1. X1-lutetium monosilicate: r²SCAN (remark: without LO-TO splitting) top optical phonon 1012 cm⁻¹